Task: estimate the r²SCAN+rVV10 result for CsCuPdSe5 (P21/m).
Answer: net magnetic moment μ 0.00 Bohr magnetons per atom

Q: What does r2SCAN give for tetragonal Sc₃Ru₂Zn (P4/mmm, #123)?
A: The B0 is 116 GPa.

Q: What does r2SCAN give for hexagonal Ta₂Ni₃Si(0001) (P6₃/mmc, #194) (remark: on the Ta side of (0001), with the saddle 0.61 eV below the gas)?
A: The ΔE‡_diss from H₂O(g) (r²SCAN) is 0.00 eV.

Task: estimate the HSE06 result for orthorhombic Ho₂TeSe₂ (Immm, #71) (remark: 4f levels left out).
Answer: calculated energy gap 2.03 eV

Q: What does r2SCAN give for tetragonal AgCuCdSiTe₄ (I4̄, #82)?
A: The r2SCAN-calculated ε_inf is 10.32.

Task: estimate the r²SCAN+rVV10, against HSE06's band edges result for interstitial O in CuGa3As2Te2 (P-4m2).
Answer: acceptor ionisation energy (EA − EV) 0.47 eV and energy separation between the deepest defect level and the nearest band edge 0.46 eV

Task: estimate the r²SCAN+rVV10 result for tetragonal cesium hydrosulfide (I4/m, #87).
Answer: net magnetic moment μ 0.00 Bohr magnetons per atom

Task: estimate the r2SCAN result for cubic Ta₂WRe (Fm3̄m, #225).
Answer: volume 16.5 Å^3/atom